DFT results

SrHfGe2O7 in C2 was studied in r²SCAN, where its ε∞ (r2SCAN) equals 3.38.